First-principles data

compound  functional  nearest surface Al distance from adsorbate Ru [Å]  minimum Ru-Ru bond length between adsorbate and surface [Å]  longest Ru-C bond length in the adsorbate [Å]  length of the longest C-C bond within the adsorbed species [Å]
Ru(C6H6) adsorbed on Al-terminated RuAl(100)  rev-vdW-DF2  2.56  3.06  2.29  1.43